Computed values

formula & symmetry & case & method & E$_{f}$ [eV] \\
\hline
ZrMoPt$_{4}$Si$_{6}$ & Pm, monoclinic & neutral platinum vacancy defect (site 1 of 4), 24-atom supercell, elemental reference states & DFT (PBEsol) & 3.02 \\
ScInAl2O6 & R3 & neutral Al-on-Sc antisite, 40-atom cell, from the pure elements & DFT (PBE) & 1.70 \\